Computed values

| Formula | Space group | System | Method | Remark | Result |
|---|---|---|---|---|---|
| orthorhombic Sn2SiGeO8 | Pmmm | (001)-plane biaxial strain: +2% | DFT (PBEsol) | - | first-shell Si bond distance (max.) 1.939 Å; strain perpendicular to the (001) plane -0.719 % |
| monoclinic ZrSi5N8 | Pm | (010)-plane biaxial strain: -1.5% | DFT (PBE) | - | first-shell Si bond distance (max.) 1.813 Å; strain perpendicular to the (010) plane 0.728 % |
| monoclinic SiGe | Cm | (010)-plane biaxial strain: -2% | DFT (PBEsol) | - | first-shell Si bond distance (max.) 2.399 Å; strain perpendicular to the (010) plane 1.114 % |
| monoclinic SnHfSiO6 | P2 | uniaxial strain ε = +1% along [010] | DFT (PBEsol) | - | first-shell Si bond distance (max.) 1.626 Å; strain averaged over the two transverse directions -0.453 % |
| orthorhombic YbScSi2 | Amm2 | - | DFT (PBE) | - | first-shell Si bond distance (max.) 2.426 Å |
| ZrPtSi | Pnma | +0.75% biaxial strain in the (001) plane | DFT (PBEsol) | - | first-shell Si bond distance (max.) 2.840 Å; strain perpendicular to the (001) plane -0.516 % |
| orthorhombic Pd2Si | Pnnm | - | DFT (r2SCAN) | - | first-shell Si bond distance (max.) 2.848 Å |
| monoclinic Ge3Si3N8 | C2 | uniaxial strain ε = -1.2% along [001] | DFT-LDA | - | first-shell Si bond distance (max.) 1.753 Å; strain averaged over the two transverse directions 0.424 % |
| ZrTi3Si4 | Pm | +2.4% biaxial strain in the (100) plane | DFT (PBE) | - | first-shell Si bond distance (max.) 2.891 Å; strain perpendicular to the (100) plane -1.228 % |
| orthorhombic PtNiSi2 | Pmc2_1 | (010)-plane biaxial strain: +1% | DFT-LDA | - | first-shell Si bond distance (max.) 2.765 Å; strain perpendicular to the (010) plane -0.962 % |
| monoclinic WMoSi4 | P2 | (001)-plane biaxial strain: -1.5% | DFT (PBEsol) | - | first-shell Si bond distance (max.) 2.638 Å; strain perpendicular to the (001) plane 0.974 % |
| orthorhombic ScVSi2 | Pmn2_1 | (001)-plane biaxial strain: -1% | DFT (PBE) | - | first-shell Si bond distance (max.) 2.968 Å; strain perpendicular to the (001) plane 0.612 % |
| monoclinic HfTi3Si4 | Pm | uniaxial strain ε = +3% along [010] | DFT (PBE) | - | first-shell Si bond distance (max.) 2.833 Å; strain averaged over the two transverse directions -0.822 % |
| monoclinic Ta3Si3C5 | Cm | (001)-plane biaxial strain: +1% | DFT (PBEsol) | - | first-shell Si bond distance (max.) 2.114 Å; strain perpendicular to the (001) plane -0.504 % |
| orthorhombic RuCoNiSi6 | Imm2 | (001)-plane biaxial strain: -0.5% | DFT (PBE) | - | first-shell Si bond distance (max.) 2.883 Å; strain perpendicular to the (001) plane 0.524 % |
| Sn3SiGe2 | Imm2 | -1% biaxial strain in the (001) plane | DFT (PBEsol) | - | first-shell Si bond distance (max.) 2.593 Å; strain perpendicular to the (001) plane 0.933 % |
| WMoGe2Si2 | Cm | +2.4% biaxial strain in the (010) plane | DFT (r2SCAN) | - | first-shell Si bond distance (max.) 2.829 Å; strain perpendicular to the (010) plane -1.142 % |
| orthorhombic Ti2Ta2Si3Ge | Pmm2 | (001)-plane biaxial strain: +1.2% | DFT (PBEsol) | - | first-shell Si bond distance (max.) 3.149 Å; strain perpendicular to the (001) plane -1.405 % |
| monoclinic PtNi3GeSi3 | Pm | (001)-plane biaxial strain: +2.4% | DFT (PBE) | - | first-shell Si bond distance (max.) 2.799 Å; strain perpendicular to the (001) plane -2.548 % |
| orthorhombic WTi3Si4 | Pmm2 | - | DFT (PBEsol) | - | first-shell Si bond distance (max.) 2.972 Å |
| hexagonal CdZnSi | P-6m2 | under 4 GPa | DFT (PBE) | doubtful | first-shell Si bond distance (max.) 2.489 Å |
| monoclinic Ge3SiO8 | P2 | uniaxial strain ε = +1.5% along [100] | DFT (PBE) | - | first-shell Si bond distance (max.) 1.866 Å; strain averaged over the two transverse directions -0.371 % |
| SiC | Cm | -0.8% uniaxial strain along [010] | DFT (PBEsol) | - | first-shell Si bond distance (max.) 1.951 Å; strain averaged over the two transverse directions 0.189 % |
| orthorhombic SnSi4Ge5 | Imm2 | - | DFT (r2SCAN) | - | first-shell Si bond distance (max.) 2.428 Å |